First-principles data

Compound; Space group; Case; Functional; Remark; Surface energy [J/m2]
CaSc4Ga5(101) surface; P4/mmm; 9.9 Å film; r2SCAN; -; 1.37
Ag9Cu(110) surface; P4/m; 9.0 Å film; MACE-MPA-0 (machine-learned potential); -; 0.90
Ni2HfGe2(100) surface; P4/nmm; 3.8 Å film; r²SCAN+rVV10; -; 1.66
InGa3AsSb3(010) surface; Cm; 8.3 Å film; HSE06; doubtful: it includes the strain energy of another functional's geometry; 0.32
CdZnS2; I-42d; (110) surface, 6.0 Å film; MACE-MPA-0 (machine-learned potential); -; 0.41
YPd2Zn4(100) surface; P4_2/mnm; 7.3 Å film; HSE06; doubtful: it includes the strain energy of another functional's geometry; 1.44
Zr3In2Al(110) surface; P4/mmm; 4.4 Å film; HSE06; doubtful: it includes the strain energy of another functional's geometry; 1.51
Zr2B(11-20) surface; R3m; 6.3 Å film; PBEsol; doubtful: the cells may differ in a second way, such as a distortion that only some of them made, so their differences needn't come from the stated change; 2.20